Computed values

HSE06-D3(BJ)//r2SCAN+rVV10 gives the reaction La-O-H* + LaCp3 → La-O-La(C5H5)2* + CpH (next cycle's ligand exchange; following O-H* + LaCp3 → O-La(C5H5)2* + CpH and then O-La(C5H5)2* + H2O → O-La(C5H5)(OH)* + CpH and then O-La(C5H5)(OH)* + H2O → O-La(OH)2* + CpH; the grafted La is bonded to two O and two OH of the surface) on (101) surface of α-cristobalite SiO2 with 4.9 Q³ silanols per nm² (1.63 nm² cell) (remark: not checked against measurements; the reference surface relaxed to a lower form; the starting fragment isn't quite the equation's) an adsorption energy E_ads of the reactant (negative = exothermic) of -1.71 eV, a reaction energy with reactants and products at infinite separation of -0.90 eV, a reaction energy ΔEr before product desorption, referenced to the separated reactants of -1.39 eV and an energy of desorption of the volatile reaction product of 0.48 eV.
rev-vdW-DF2//r2SCAN+rVV10 gives the etch step (*Si)3Si• + C2F6(g) → (*Si)3SiF + CF3(CF2)(g) (the dangling bond taking F from C2F6) on Si(111), with one H on each top Si atom (1.15 nm² cell) (remark: not checked against measurements) an adsorption energy E_ads before reaction (negative = exothermic) of -0.17 eV, a ΔE_rxn with reactants and products at infinite separation of -0.43 eV, a reaction energy before product desorption (relative to isolated reactants) of -0.65 eV and an E_des of the gaseous product of 0.22 eV.
HSE06-D3(BJ)//r2SCAN+rVV10 with a CCSD(T) cluster correction gives the etch step (*Ge)(*GeH)2GeH + I(g) → (*Ge)(*GeH)2Ge• + HI(g) (I• taking H) on Ge(110) with a monolayer of H (one on each outermost Ge atom) (1.36 nm² cell) (remark: not checked against measurements; without the halogen atom's spin-orbit coupling) an adsorption energy E_ads before reaction (negative = exothermic) of -0.44 eV and a ΔE_rxn with reactants and products at infinite separation of -0.14 eV.
r2SCAN+rVV10 gives the reaction N-H* + BMe3 → N-BMe2* + CH4 (first ligand exchange) on β-Si3N4(0001) surface with 6.0 NH2/nm² and 6.0 NH/nm² (1.50 nm² cell) (remark: not checked against measurements) an adsorption energy E_ads of the reactant (negative = exothermic) of -0.85 eV, a reaction energy with reactants and products at infinite separation of -1.40 eV, a reaction energy ΔEr before product desorption, referenced to the separated reactants of -1.53 eV and an energy of desorption of the volatile reaction product of 0.13 eV.